{"compound": "Fe4Al3Si(104) surface", "space_group": "P4/mmm", "method": "r²SCAN", "surface energy [J/m2]": 1.7}
{"compound": "AgAl3As2Te2", "space_group": "P-4m2", "method": "r2SCAN, harmonic", "lowest optical phonon at Γ (negative if imaginary) by r2SCAN [cm⁻¹]": 34, "highest phonon at Γ without the LO shift by r2SCAN [cm⁻¹]": 377, "lowest phonon among the waves that double the cell (negative if imaginary) by r2SCAN [cm⁻¹]": 23, "most imaginary phonon (negative, or 0 if there is none) by r2SCAN [cm⁻¹]": 0, "top of the phonon spectrum by r2SCAN [cm⁻¹]": 378, "mean phonon frequency by r2SCAN [cm⁻¹]": 188}
{"compound": "KLiSi2O5", "space_group": "P21", "method": "r2SCAN+rVV10", "bulk modulus [GPa]": 47}
{"compound": "Ag2B2SeS3", "space_group": "C2", "method": "the study of doping limits (r2SCAN, against HSE06's band edges)", "n-type doping limit below the conduction-band bottom [eV]": 1.74}
{"compound": "HfTiZnN(0001) surface", "space_group": "P63mc", "system": "slab: large", "method": "r²SCAN", "adsorption energy of F by r2SCAN [eV]": -2.816}
{"compound": "Li7NbO6", "space_group": "R3", "method": "HSE06", "theoretical least direct gap [eV]": 5.62}
{"compound": "LiBaSb", "space_group": "P4/nmm", "method": "r²SCAN", "magnetic moment [μB/atom]": 0.0}
{"compound": "RhTi15S32", "space_group": "R3m", "system": "(110) surface", "method": "r²SCAN", "surface energy [J/m2]": 0.4}
{"compound": "LiNi2Cu3", "space_group": "Pmma", "method": "r2SCAN+rVV10", "volume [Å³/atom]": 11}
{"compound": "ordered Sr0.5Ca0.5P(11-22) surface", "space_group": "P-62m", "method": "r²SCAN", "remark": "may be polar", "surface energy [J/m2]": 0.9}
{"compound": "Be8CoAl8Si7N24", "space_group": "P1", "method": "PBE0", "remark": "the magnetic order is undecided", "largest atomic moment [μB]": 2.94, "magnetisation [T]": 0.13}
{"compound": "Cu6Zn3Sn3Se4S8", "space_group": "Cm", "system": "point defect Co_Cu", "method": "r2SCAN, against HSE06's band edges", "defect's donor level, below the conduction-band bottom [eV]": 0.08, "defect's deepest level, from the nearer band edge [eV]": 0.08}
{"compound": "ErFeRu", "space_group": "Imma", "method": "r²SCAN", "remark": "4f moments left out", "largest atomic moment [μB]": 2.80, "magnetisation [T]": 0.63, "size of the spin polarisation at Fermi level [%]": 5, "lead of parallel spins over the best other order [meV per magnetic atom]": 16}
{"compound": "SrTi7Ta8C16(132) surface", "space_group": "P-1", "method": "PBEsol", "work function [eV]": 3.5}
{"compound": "LiBO2", "space_group": "I-42d", "method": "r²SCAN", "magnetic moment [μB/atom]": 0.0}
{"compound": "VNi2Ir(221) surface", "space_group": "P4/mmm", "method": "r²SCAN", "surface energy [J/m2]": 2.8}
{"compound": "K3GdI6", "space_group": "C2", "method": "r2SCAN+rVV10", "remark": "the magnetic order is undecided", "largest atomic moment [μB]": 7.01, "magnetisation [T]": 0.18, "lead of parallel spins over the best other order [meV per magnetic atom]": 0.0}
{"compound": "Ba3Zn6Si4TeO20", "space_group": "C2/m", "method": "r²SCAN", "theoretical band gap [eV]": 3.5, "expt.": "Ba3Zn6Si4TeO20 (monoclinic): band gap = 4.4 eV"}
{"compound": "Li4Mn3V3Sb2O16", "space_group": "P1", "method": "r2SCAN+U", "bulk modulus [GPa]": 139}
{"compound": "Mn3Ir", "space_group": "P63/mmc", "system": "compare: elements", "method": "LDA", "volume in LDA [Å³ per atom]": 11.02, "formation energy in LDA [eV per atom]": -0.158, "largest moment on an atom in LDA [μB]": 0.00}
{"compound": "Ag2HgGeTeS3(001) surface", "space_group": "Cm", "method": "r²SCAN", "surface energy [J/m2]": 0.3}
{"compound": "Sr4Bi3", "space_group": "I-43d", "method": "PBEsol", "shear modulus [GPa]": 16, "Young's modulus [GPa]": 40}
{"compound": "Ti5In2Al", "space_group": "I4/mcm", "method": "r2SCAN+rVV10", "bulk modulus [GPa]": 111}
{"compound": "SrSn3Se4", "space_group": "Pm", "method": "r2SCAN+rVV10", "density [g/cm³]": 5.69, "energy above competing phases [meV/atom]": 31, "cohesive energy [eV/atom]": 3.82}
{"compound": "P4O7", "space_group": "P21/c", "method": "r2SCAN+rVV10", "density [g/cm³]": 2.57, "energy above competing phases [meV/atom]": 120, "cohesive energy [eV/atom]": 4.91}
{"compound": "CsLiZn3O4(010) surface", "space_group": "Cm", "method": "r²SCAN", "ionization potential [eV]": 4.7}
{"compound": "CuGeAsTe", "space_group": "I212121", "method": "HSE06", "theoretical least direct gap [eV]": 0.49}
{"compound": "Zr6ON(10-14) surface", "space_group": "R32", "method": "r²SCAN", "surface energy [J/m2]": 2.0}
{"compound": "Ca2Ta2O7", "space_group": "Fd-3m", "method": "an optimally tuned hybrid (PBE-based)", "tuned share of exact exchange at short range [%]": 31.4, "spread of the Wannier function that it's tuned on [Å²]": 1.15}
{"compound": "In2GeTe", "space_group": "I-42d", "method": "r2SCANh", "theoretical least direct gap [eV]": 0.60, "theoretical band gap with spin-orbit coupling [eV]": 0.43, "density [g/cm³]": 5.50, "energy above competing phases [meV/atom]": -15}
{"compound": "Ta3B2", "space_group": "P4/mbm", "method": "LDA", "formation energy [eV/atom]": -0.7}
{"compound": "NiPdGe", "space_group": "Pnma", "method": "r²SCAN", "bulk modulus [GPa]": 178}